When Ge substituting for Sb (site 2 of 2) in Ga6P3AsSb2 in P3m1 (1 in 6) is calculated with HSE06 hybrid DFT (remark: doubtful), the net spin magnetisation per cell is 0.000 μB and the largest on-site spin moment is 0.002 μB.
When the (110) surface plane of Ti2FePtSb2 in I-42d, tetragonal (6.4 Å slab) is calculated with DFT (PBEsol), the EA is 4.30 eV.
We ran vdW-DF-C09 on lead on the indium site (5-fold site) in SrMgIn3 in I-4m2, tetragonal (site fraction 1/15) and found that its density of states within about 0.4 eV of the Fermi energy is 0.314 states/eV per atom.
We ran HSEsol+SOC on the (110) surface plane of RuIrO4 in I4_1md, tetragonal (11.2 Å slab) and found that its density of states within about 0.2 eV of the Fermi energy is 0.328 states/eV per atom.
When the neutral titanium vacancy (3-fold site) in Ti8CN4 in R-3m, rhombohedral (26 atoms per supercell) is calculated with HSE06 hybrid DFT, the density of states within about 0.4 eV of the Fermi energy is 0.327 states/eV per atom.
We ran DFT (PBEsol) on a neutral tin self-interstitial in Sn3Si4 in C2/m, monoclinic (42 atoms per supercell) (remark: doubtful: the cell, or its vacuum, may be too small for this result) and found that its density of states within about 0.4 eV of the Fermi energy is 0.155 states/eV per atom.
When Sc2Rh4ZnGa in P4/mmm, tetragonal is calculated with rev-vdW-DF2, the density of states within about 0.4 eV of the Fermi energy is 0.341 states/eV per atom.
When the (110) surface plane of Zr2MoRh in Fm-3m, cubic (4.6 Å slab) is calculated with PET-MAD-S 1.6 (machine-learned potential), the specific surface energy is 2.21 J/m2.
When the (11-20) surface plane of TaSnSe2 in P-6m2, hexagonal (10.2 Å slab) is calculated with r2SCAN meta-GGA, the E_vac − EF is 4.22 eV.
When cadmium on the zinc site in Ag2ZnI4 in Pmn2_1, orthorhombic (site fraction 1/4) is calculated with HSE06 hybrid DFT, the calculated widest gap in the density of states around EF is 3.168 eV and the calculated energy separation between the highest filled and lowest empty states is 3.168 eV.
When Na8Mo2N4SO3 in P1, triclinic is calculated with r2SCAN meta-GGA, the volume is 16.1 Å³ per atom.
We ran HSE06+D3(BJ) on the neutral selenium vacancy (site 1 of 3) in TiPtSe3Te in P3m1, trigonal (24 atoms per supercell) (remark: doubtful: the average over energy may be far from the value at the Fermi level itself, and can even change the other way) and found that its density of states within about 0.4 eV of the Fermi energy is 0.216 states/eV per atom.
We ran r2SCAN+SOC on BaMoO3 in R-3m and found that its density of states within about 0.4 eV of the Fermi energy is 0.410 states/eV per atom.
When a neutral Zr vacancy (next to 4 Ge and 2 Si) in Zr3GeSi in C2/m (30-atom cell) is calculated with r2SCAN meta-GGA, the average outward movement of the atoms coordinating the defect site is -0.010 Å and the largest displacement of a host atom is 0.063 Å.
When GaAlTe3 in Cc, monoclinic is calculated with DFT (PBEsol), the hole eff. mass (directional harmonic avg.) is 0.256 m_0.
When the neutral aluminum vacancy in Y2ZnAl in Fm-3m, cubic (32-atom supercell, referenced to the pure elements) is calculated with r2SCAN meta-GGA, the formation enthalpy is 1.87 eV.
We ran r2SCAN meta-GGA on lead on the gallium site in Au3Ag3Ga in P6_3/m, hexagonal (site fraction 1/4) and found that its a is 7.699 Å, its c is 4.801 Å, its mean dopant-site bond length (CN = 12) is 2.980 Å and its relative variation of the volume per atom is 2.523 %.
When Ir substituting for As in Cu3AsS4 in P-43m (1 in 4) is calculated with r2SCAN meta-GGA, the a is 5.246 Å, the mean dopant-site bond length (CN = 4) is 2.243 Å and the relative variation of the volume per atom is -0.765 %.
When the (11-20) surface plane of PtNiO2 in R-3m, rhombohedral (4.3 Å slab) is calculated with HSE06 hybrid DFT (remark: not the ground state; doubtful), the E_vac − EF is 4.89 eV.
We ran DFT (PBEsol) on the (100) surface of Hf2Nb3C2N3 in C2/m (18.4 Å film) and found that its specific surface energy is 3.84 J/m2.
We ran optPBE-vdW on the (100) surface of YNi2Al2 in I4/mmm (8.1 Å film) and found that its density of states within about 0.2 eV of the Fermi energy is 0.722 states/eV per atom.
When tin on the manganese site in L21 MnCo2Ge (site fraction 1/8) is calculated with BEEF-vdW, the density of states within about 0.4 eV of the Fermi energy is 0.363 states/eV per atom, the spin polarization P close to the Fermi level is 66.10 %, the net spin magnetisation per cell is 37 μB and the largest on-site spin moment is 3.124 μB.
When MgRuCoGe in F-43m, cubic is calculated with DFT (PBEsol), the enthalpy of formation is -0.17 eV/atom.
We ran DFT (PBEsol) on the (110) surface plane of Co2ZnGe in P4/mmm, tetragonal (10.0 Å slab) and found that its specific surface energy is 1.53 J/m2.